First-principles data

At the r²SCAN level, GaInO<sub>6</sub>Sc<sub>2</sub> (P1) (P1 order with 57% unlike pairs) (remark: doubtful: it includes the strain energy of another functional's geometry) shows a formation energy from the elements of -2.8 eV atom⁻¹.

At the GGA-PBE level, CdZrH6 (R-3m) (remark: doubtful: it includes the strain energy of another functional's geometry) shows a formation energy from the elements of 0.1 eV atom⁻¹.

At the MS2 level, Ga<sub>2</sub>GeSb<sub>2</sub>Te<sub>7</sub> (P-3m1) (remark: doubtful: it includes the strain energy of another functional's geometry) shows a formation energy from the elements of -0.1 eV atom⁻¹.

According to SCAN, In2O3 (Pnma) (remark: doubtful: it includes the strain energy of another functional's geometry) has a formation energy from the elements of -1.6 eV atom⁻¹. Experiment gives In2O3 (Ia-3) a formation enthalpy of -221.3 kcal/mol, or -1.919 eV/atom (298 K).

According to r²SCAN, Li<sub>2</sub>NbO<sub>6</sub>Ta (R-3) has a formation energy from the elements of -2.8 eV atom⁻¹.

According to PET-MAD-S 1.6 (machine-learned potential), GePt<sub>2</sub>Si (Pm) has a formation energy from the elements of -0.6 eV atom⁻¹.

At the GGA-PBE level, Co<sub>2</sub>PdSi<sub>6</sub> (I4/mmm) shows a formation energy from the elements of -0.4 eV atom⁻¹.

At the PBE+U level, BiLiMnO<sub>4</sub> (Imma) shows a formation energy from the elements of -1.8 eV atom⁻¹.